[DFT (LDA)] Cu₂GeTe₃ in Cm: theoretical band gap E_g = 0.00 eV
[BEEF-vdW] beta-InSe in P6₃/mmc, Se-site Ta, 1 in 16 (remark: doubtful: the moment doesn't fit the electron count, so bands are partly filled on this k-mesh): total magnetization of the cell = 0.900 μ_B, largest local spin magnetic moment μ_spin = 0.399 μ_B